Calculated properties

Q: What does r2SCAN meta-GGA give for an O atom (bonded to 2 In and 1 Ga; 2.65 Å from the defect) at interstitial H (charge -1; as a hydroxyl; nearest metals Zn at 2.4 Å, Ga at 2.4 Å, Ga at 2.5 Å, In at 2.7 Å and Zn at 2.7 Å) in amorphous InGaZnO4 generated with a cooling rate of 270 K/ps (remark: not checked against measurements; a learned potential made the glass; the structure isn't a minimum in HSE06; it may ionize in a larger cell; metals trap two of the electrons, and in HSE06 such forms are almost never as stable as charge +1; without the cell's charged background, about 0.2 eV higher per unit of positive charge; with the core hole its sign may differ)?
A: The initial-state O 1s binding-energy shift (relative to its element's mean in the defect-free film) is -0.17 eV and the initial-state O 1s binding-energy shift (relative to the same atom without the defect) is 0.07 eV.